Computed values

Calculations on Li<sub>4</sub>SeO<sub>5</sub> (space group C2/c) with r²SCAN yield a shear modulus of 43 GPa and a modulus of elasticity in tension of 109 GPa.